DFT results

r2SCAN meta-GGA gives Sn$_2$SeS$_3$ (Pmc2$_1$) a reflectance at 589 nm of 45.58 %, a refractive index at 589 nm of 4.349, an extinction coefficient at 589 nm of 1.831, a refractive index at 193 nm of 1.286 and an extinction coefficient at 193 nm of 1.991.